First-principles data

α-quartz SiO2 [P3221], C on O's site next to interstitial K, charge 0, spin 1/2, about C1 symmetry, nucleus: Si with 3 O at 1.61 to 1.62 Å and 1 C at 1.82 Å, 1.82 Å from the atom with the most spin | HSE (remark: the isotropic part lacks core polarization) | principal ²⁹Si hyperfine value (smallest in size) 42.2 MHz | principal ²⁹Si hyperfine value (middle in size) 44.9 MHz | principal ²⁹Si hyperfine value (largest in size) 46.4 MHz
ZnO, silver at the zinc position adjacent to nitrogen at the oxygen position, charge +1, spin 1/2, about Cs symmetry, nucleus: Zn with 4 O at 1.92 to 2.10 Å, 2.83 Å from the atom with the most spin, mean of 2 alike | PBEsol on HSE06 geometries (remark: this charge is never the stable one; the ground state is unsure) | quadrupole coupling eQVzz/h of ⁶⁷Zn 37.6 MHz | net spin on the atom (in its Voronoi cell) 0.019 electrons
*CH₃OH → *CH₂OH + *H on CO*-precovered Ir(211), 9.1 CO* nm⁻², 1.09 nm² cell | harmonic transition-state theory on RPBE//rev-vdW-DF2 (remark: the reactant is unbound in this method, so this means little) | log10 of the forward rate constant in s⁻¹ (200 °C) 1.2 | log10 of the forward rate constant in s⁻¹ (300 °C) 3.1 | log10 of the forward rate constant in s⁻¹ (400 °C) 4.5
*Ni(CO)₄ → *Ni(CO)₃ + *CO on the Al-terminated (100) facet of NiAl | RPBE//rev-vdW-DF2 (remark: this method puts whole depositions too far uphill) | reaction energy (each species adsorbed separately) -1.06 eV